crystal & space group & method & states at the Fermi level [per eV per atom] \\
\hline
FeRh5Ga4 & P4/mmm & r2SCAN & 0.31 \\
Al$_{10}$Mn$_2$Hf & Cmcm & r2SCAN & 0.48 \\
TiNi2Pd & P4/mmm & r2SCAN & 0.23 \\
MnFe2 & C2/m & r2SCAN & 0.57 \\
CoCu$_2$NaF$_6$ & P1 & r2SCAN+U & 0.27 \\
GaCoV & P6$_3$/mmc & r2SCAN & 0.60 \\
CoNi$_2$Se$_4$ & C2/m & r2SCAN & 0.37 \\
Ga$_3$Ti$_3$Sc & P6$_3$/m & r2SCAN & 0.48 \\
Tm3Cu4Sn4 & C2/m & r2SCAN & 0.21 \\
Cr$_4$CaC$_4$ & I4/m & r2SCAN & 0.36 \\
Sn$_4$Cu$_9$Sr & I4/mcm & r2SCAN & 0.18 \\
Pb$_2$SbBr & R$\bar{3}$m & r2SCAN+rVV10 & 0.002 \\
Sc$_6$MgS$_8$ & Fm$\bar{3}$m & r2SCAN & 0.30 \\
Ir$_3$NiB$_3$ & R$\bar{3}$ & r2SCAN & 0.38 \\
Sr2Ir4GaSn3 & P-4m2 & r2SCAN & 0.42 \\
Y$_7$La$_5$ & C2/m & r2SCAN & 1.08 \\